First-principles data

crystal; case; method; remark; σ_ion (total, electron impact, 50 eV) [Å²]; σ_ion (total, electron impact, 70 eV) [Å²]; σ_ion (total, electron impact, 100 eV) [Å²]; σ_ion (total, electron impact, 200 eV) [Å²]; σ_ion (total, electron impact, 500 eV) [Å²]; σ_ion (total, electron impact, 1000 eV) [Å²]
gaseous TaCl(OH); name: chloro(hydroxo)tantalum; binary-encounter-Bethe (BEB) theory on G0W0 levels//ωB97X-D3(BJ); "not checked against measurements; a ground state's spin is unsure"; 11.3; 11.6; 11.1; 8.65; 5.04; 3.05
gaseous TePh2; name: diphenyltellurium; binary-encounter-Bethe (BEB) theory on G0W0 levels//ωB97X-D3(BJ); not checked against measurements; 32.9; 34.0; 32.4; 25.0; 14.3; 8.63
gaseous RuH(iPr-amd)(CO)2; name: dicarbonyl(N,N'-diisopropylacetamidinato)hydridoruthenium; binary-encounter-Bethe (BEB) theory on Hartree-Fock orbitals with an ωB97M-V threshold; not checked against measurements; 31.4; 34.0; 33.8; 27.6; 16.6; 10.1
gaseous MnCp(C2H4)(CO)2; name: dicarbonyl(cyclopentadienyl)(ethylene)manganese; binary-encounter-Bethe (BEB) theory on Hartree-Fock orbitals with an ωB97M-V threshold; not checked against measurements; 21.6; 23.6; 23.8; 19.8; 12.2; 7.53